Simulation summary

Formula & Space group & System & Functional & Remark & Valence band maximum below the vacuum level [eV] & experiment \\
\hline
α-stannous oxide & No. 129 & 2D slab, 1 layer thick & rev-vdW-DF2 & - & 5.60 & SnO (P4/nmm): ionisation energy = 4.65 eV (film, p-type, measured in air, photoelectron spectroscopy in air) \\
hafnium monocarbide (10-10) surface & No. 186 & thickness t = 9.8 Å & HSE & doubtful: the step to a band edge, which was taken from another method's bands, may not hold here & 3.71 & - \\
ScAlN2 & - & (11-20) slab, film thickness ~8 Å, {110}-oriented with respect to the parent cubic axes, B in place of the outermost Al & GGA-PBEsol & - & 3.73 & - \\
HfSnZr2O8 & - & sheet & r²SCAN & - & 8.34 & - \\